First-principles data

Formula; Symmetry; System; Functional; Result; measured
Ca3Cu2O4Br2; I4/mmm; Cl substituting for Br, 25% Cl; PBEsol+D3(BJ); D(E) averaged from about 0.4 eV below to about 0.4 eV above EF 0.149 states/eV per atom; -
orthorhombic Mg2Ag3PdZn2; No. 69; -; SG4; D(E) averaged from about 0.4 eV below to about 0.4 eV above EF 0.300 states/eV per atom; -
rhombohedral CoFe; No. 166; -; DFT (PBEsol); "D(E) averaged from about 0.4 eV below to about 0.4 eV above EF 0.898 states/eV per atom; spin polarization near the Fermi level -66.86 %; largest single-site spin moment (m_max) 2.680 Bohr magnetons; magnetocrystalline anisotropy energy (positive for an easy axis) 0.000 meV/atom; Ku -0.005 MJ/m³; orbital magnetic moment μL of the most magnetic species 0.054 Bohr magnetons"; "Fe0.5Co0.5 (alloy): ordered moment 2.9 μB (for Fe, neutron diffraction), magnetic anisotropy constant -0.0068 MJ/m³ (293 K, K1; composition in %)"
cubic perovskite LiEuH3; -; Al_Li, 1 in 7; HSE03; "D(E) averaged from about 0.4 eV below to about 0.4 eV above EF 0.115 states/eV per atom; spin polarization near the Fermi level 80.55 %; total magnetization of the cell 50.93 Bohr magnetons; largest single-site spin moment (m_max) 6.954 Bohr magnetons"; -
tetragonal Y4Ru3Rh; No. 123; neutral Vac_Ru (site 1 of 3), 32-atom cell; HLE17; D(E) averaged from about 0.4 eV below to about 0.4 eV above EF 0.612 states/eV per atom; -
monoclinic CuIn2Sn2; No. 15; neutral Vac_Cu, 30-atom cell; hybrid DFT (HSE06); D(E) averaged from about 0.4 eV below to about 0.4 eV above EF 0.380 states/eV per atom; -
trigonal BaZn2Bi2; No. 164; Li_Zn, 1 in 12; DFT (PBEsol); D(E) averaged from about 0.4 eV below to about 0.4 eV above EF 0.234 states/eV per atom; -
hexagonal ordered Zr3Ga0.5Al0.5; No. 187; neutral Vac_Zr (site 2 of 2), 24-atom cell; mBEEF; D(E) averaged from about 0.4 eV below to about 0.4 eV above EF 0.922 states/eV per atom; -
MAX-phase Nb2GaC; -; O_C, 1 in 8; DFT (r2SCAN); D(E) averaged from about 0.4 eV below to about 0.4 eV above EF 0.419 states/eV per atom; -
Hf2Zr2Ti3N7; R3m; O substituting for N (site 2 of 7), 4.76% O; OFR2; D(E) averaged from about 0.4 eV below to about 0.4 eV above EF 0.379 states/eV per atom; -
tetragonal Ti3IrO; No. 140; Sb_Ir, 1 in 8; DFT (PBEsol); D(E) averaged from about 0.4 eV below to about 0.4 eV above EF 0.838 states/eV per atom; -
trigonal LaZrNi2Ge2; No. 164; neutral Ni_La, 24-atom cell; DFT (r2SCAN); D(E) averaged from about 0.4 eV below to about 0.4 eV above EF 0.502 states/eV per atom; -
D022 VAl3; No. 139; Fe_V, 1 in 9; DFT (PBEsol); "D(E) averaged from about 0.4 eV below to about 0.4 eV above EF 0.336 states/eV per atom; spin polarization near the Fermi level -4.33 %; total magnetization of the cell 1.906 Bohr magnetons; largest single-site spin moment (m_max) 1.675 Bohr magnetons"; -
triclinic Y6Si2SbTe3; No. 2; neutral Vac_Y (next to 3 Si and 3 Te), 36-atom cell; DFT (PBEsol); D(E) averaged from about 0.4 eV below to about 0.4 eV above EF 0.311 states/eV per atom; -
VRuCoSi3; R3m; Cu substituting for Ru, 1 in 4; rMS-RPBEl; D(E) averaged from about 0.4 eV below to about 0.4 eV above EF 0.563 states/eV per atom; -
orthorhombic Cu4In3Sn; No. 25; neutral Vac_Cu (next to 2 Cu, 3 In and 4 Sn), 32-atom cell; DFT (LDA); D(E) averaged from about 0.4 eV below to about 0.4 eV above EF 0.330 states/eV per atom; -
monoclinic Hf2Nb4C3; No. 12; -; hybrid DFT (HSE06); "D(E) averaged from about 0.4 eV below to about 0.4 eV above EF 0.275 states/eV per atom; mixing enthalpy with respect to P-3m1 Nb2C and P-3m1 Hf2C 3.743 meV/atom"; -
cubic SrLaAuIn; No. 216; Ba_La, 1 in 8; WC; D(E) averaged from about 0.4 eV below to about 0.4 eV above EF 0.684 states/eV per atom; -
rhombohedral PtCoO2; No. 166; Ag_Pt, 14.3% Ag; BEEF-vdW; D(E) averaged from about 0.4 eV below to about 0.4 eV above EF 0.265 states/eV per atom; -
rhombohedral Fe7Ni; No. 166; neutral Vac_Fe (site 1 of 4), 32-atom cell; DFT (r2SCAN); "D(E) averaged from about 0.4 eV below to about 0.4 eV above EF 0.589 states/eV per atom; spin polarization near the Fermi level -53.67 %; total magnetization of the cell 75.44 Bohr magnetons; largest single-site spin moment (m_max) 2.863 Bohr magnetons"; -
tetragonal Sr2PdAg; No. 123; K_Sr, 1 in 16; hybrid DFT (HSE06); D(E) averaged from about 0.4 eV below to about 0.4 eV above EF 0.388 states/eV per atom; -
trigonal W2TiMoTe8; No. 156; Ta_W (site 1 of 2), 1 in 6; BEEF-vdW; D(E) averaged from about 0.4 eV below to about 0.4 eV above EF 0.384 states/eV per atom; -
rhombohedral Hf2BTe; No. 166; -; r²SCAN+SOC; D(E) averaged from about 0.4 eV below to about 0.4 eV above EF 0.373 states/eV per atom; -
tetragonal IrNi2Ge; No. 123; neutral Vac_Ni, 32-atom cell; DFT (r2SCAN); D(E) averaged from about 0.4 eV below to about 0.4 eV above EF 0.828 states/eV per atom; -